surface reaction SiH2Br_ads → SiHBr_ads + H_ads on single-crystal Mo(110)
functional: r2SCAN+rVV10//rev-vdW-DF2
remark: not checked against measurements
energy of reaction with all species adsorbed separately: -0.49 eV

the reaction RuCl2(CO)2* → RuCl2(CO)* + CO* on Ru(0001) precovered with 5.9 N per nm², 1.02 nm² cell
functional: rev-vdW-DF2
remark: this method puts whole depositions too far uphill; the layer rearranges into a higher form than its reference, and a lower one may exist
energy of reaction with all species adsorbed separately: -0.18 eV

a-SiO2 with a surface OH coverage of 4.1 per nm², reaction [C2H3O2]* + HfCp2Cl2 → Cl* + [C2H3O2]Hf(C5H5)2Cl (HfCp2Cl2 = dichlorobis(cyclopentadienyl)hafnium) at a full inhibitor layer of acetic acid (bound by AcOH + OH* → C2H3O2* + H2O; 3.4 per nm²), 1.45 nm² surface unit cell
functional: optB88-vdW//r2SCAN+rVV10
remark: not checked against measurements; a spectator ligand has slipped on or left its metal; one patch of a glass that a learned potential made; the slab has a lower form
reaction energy from the separated reactants to the adsorbed products: -0.08 eV